interstitial Ag solute atom in hydrogenated amorphous silicon carbonitride SiCN:H (21% H), q = 0 e, averaged over the simulation cells
functional: r2SCAN+rVV10 on r2SCAN geometries
remark: not checked against measurements; the glass is a bond-switching model; charge or spin leaves the guest in some cells; the guest binds to a flaw of the glass in some cells; a lower path may be missing
migration barrier over 10 Å from the lowest-energy site: 2.17 eV

one additional Rh atom in an amorphous SiOₓ network with x = 1.75, q = 0 e, averaged over the simulation cells
functional: HSE06 on r2SCAN geometries
remark: not checked against measurements; the glass is a bond-switching model
migration barrier over 10 Å from the lowest-energy site: 1.87 eV